At the ωB97M-V//ωB97X-D3(BJ) level, the gas-phase protolysis PtF6 + HCOOH → Pt(HCOO)F5 + HF shows an Eckart κ(T) for the highest transition state at T = 100 °C of 1, an Eckart κ(T) for the highest transition state at T = 200 °C of 1, an Eckart κ(T) for the highest transition state at T = 300 °C of 1 and an Eckart κ(T) for the highest transition state at T = 400 °C of 1.
According to ωB97M-V//ωB97X-D3(BJ), the gas-phase protolysis YCp3 + HCOOH → Y(HCOO)Cp2 + CpH has an Eckart κ(T) for the highest transition state at T = 100 °C of 1, an Eckart κ(T) for the highest transition state at T = 200 °C of 1, an Eckart κ(T) for the highest transition state at T = 300 °C of 1 and an Eckart κ(T) for the highest transition state at T = 400 °C of 1.
At the ωB97M-V//ωB97X-D3(BJ) level, the vapor-phase ligand metathesis of SnCl4 with SiF4 giving SnCl3F and SiClF3 shows an Eckart κ(T) for the highest transition state at T = 100 °C of 1, an Eckart κ(T) for the highest transition state at T = 200 °C of 1, an Eckart κ(T) for the highest transition state at T = 300 °C of 1 and an Eckart κ(T) for the highest transition state at T = 400 °C of 1.
According to ωB97M-V//ωB97X-D3(BJ), the protonolysis reaction W(CH3)6(g) + N2H4(g) → W(NH2NH)(CH3)5(g) + CH4(g) has an Eckart κ(T) for the highest transition state at T = 100 °C of 2.9, an Eckart κ(T) for the highest transition state at T = 200 °C of 1.9, an Eckart κ(T) for the highest transition state at T = 300 °C of 1.5 and an Eckart κ(T) for the highest transition state at T = 400 °C of 1.3.
At the ωB97M-V//ωB97X-D3(BJ) level, the gas-phase ligand exchange Rh(acac)(cod) + SiH(CH3)3 → RhH(cod) + Si(CH3)3(OC(CH3)(CHC(CH3)(O))) (acac: acetylacetonate, cod: 1,5-cyclooctadiene) shows an Eckart κ(T) for the highest transition state at T = 100 °C of 1, an Eckart κ(T) for the highest transition state at T = 200 °C of 1, an Eckart κ(T) for the highest transition state at T = 300 °C of 1 and an Eckart κ(T) for the highest transition state at T = 400 °C of 1.
According to ωB97M-V//ωB97X-D3(BJ), the protonolysis reaction NbCl2F3(g) + HCl(g) → NbCl3F2(g) + HF(g) has an Eckart κ(T) for the highest transition state at T = 100 °C of 1, an Eckart κ(T) for the highest transition state at T = 200 °C of 1, an Eckart κ(T) for the highest transition state at T = 300 °C of 1 and an Eckart κ(T) for the highest transition state at T = 400 °C of 0.99.
At the ωB97M-V//ωB97X-D3(BJ) level, the gas-phase abstraction reaction between V(N(CH3)2)4 and hydrogen atoms producing V(CH3NCH2)(N(CH3)2)3 plus H2 shows an Eckart κ(T) for the highest transition state at T = 100 °C of 1.9, an Eckart κ(T) for the highest transition state at T = 200 °C of 1.5, an Eckart κ(T) for the highest transition state at T = 300 °C of 1.3 and an Eckart κ(T) for the highest transition state at T = 400 °C of 1.2.
At the ωB97M-V//ωB97X-D3(BJ) level, the gas-phase protolysis Si(CH3)(OCH3)3 + CH3OH → Si(OCH3)4 + CH4 shows an Eckart κ(T) for the highest transition state at T = 100 °C of 3.4, an Eckart κ(T) for the highest transition state at T = 200 °C of 2, an Eckart κ(T) for the highest transition state at T = 300 °C of 1.6 and an Eckart κ(T) for the highest transition state at T = 400 °C of 1.4.
At the ωB97M-V//ωB97X-D3(BJ) level, the vapour-phase ligand metathesis SiH2(CH3)(N(CH3)2) + AlH3 → SiH3N(CH3)2 + AlH2(CH3) shows an Eckart κ(T) for the highest transition state at T = 100 °C of 1, an Eckart κ(T) for the highest transition state at T = 200 °C of 1, an Eckart κ(T) for the highest transition state at T = 300 °C of 1 and an Eckart κ(T) for the highest transition state at T = 400 °C of 1.
At the ωB97M-V//ωB97X-D3(BJ) level, the gas-phase ligand exchange Al(CH3)2Cl + SiH2I2 → Al(CH3)ClI + SiH2ICH3 shows an Eckart κ(T) for the highest transition state at T = 100 °C of 1, an Eckart κ(T) for the highest transition state at T = 200 °C of 1, an Eckart κ(T) for the highest transition state at T = 300 °C of 1 and an Eckart κ(T) for the highest transition state at T = 400 °C of 1.
According to ωB97M-V//ωB97X-D3(BJ), the gas-phase protolysis Ti(CH3)2Cp2 + HCOOH → Ti(HCOO)(CH3)Cp2 + CH4 has an Eckart κ(T) for the highest transition state at T = 100 °C of 2.2, an Eckart κ(T) for the highest transition state at T = 200 °C of 1.6, an Eckart κ(T) for the highest transition state at T = 300 °C of 1.4 and an Eckart κ(T) for the highest transition state at T = 400 °C of 1.3.
At the ωB97M-V//ωB97X-D3(BJ) level, Al(CH3CH(CH3)O)(CH3)2(g) + HI(g) → Al(CH3CH(CH3)O)(CH3)I(g) + CH4(g) shows an Eckart κ(T) for the highest transition state at T = 100 °C of 1.3, an Eckart κ(T) for the highest transition state at T = 200 °C of 1.2, an Eckart κ(T) for the highest transition state at T = 300 °C of 1.1 and an Eckart κ(T) for the highest transition state at T = 400 °C of 1.1.